At the r2SCAN molecular dynamics level, the recoil ejection of O from the surface of fluorinated monoclinic HfO2(001) with 7.6 bridging F per nm² (50° off-normal (outward) kick at a random open azimuth to the O with 2 O-Hf bonds to the surface, height 0.21 Å below the highest atom, 16.74 eV, one trajectory, 1.06 nm² cell, 0 K) shows a F_restoring on O at t = 5.84 fs of 2.36 eV/Å, a F_restoring on O at t = 12.24 fs of 5.32 eV/Å, a F_restoring on O at t = 20.28 fs of 3.10 eV/Å, a F_restoring on O at t = 32.16 fs of 1.36 eV/Å, a F_restoring on O at t = 47.57 fs of 0.27 eV/Å and a F_restoring on O at t = 63.66 fs of 0.08 eV/Å.

According to r2SCAN molecular dynamics, the recoil ejection of O from the surface of rearranged form of fluorinated β-Ga2O3(010), with terminal F and bridging F (50° off-normal (outward) kick at a random open azimuth to the O with 3 O-Ga bonds to the surface, height 1.75 Å below the highest atom, 12.45 eV, one trajectory, 1.37 nm² cell, 0 K) has a F_restoring on O at t = 82.7 fs of 0.13 eV/Å.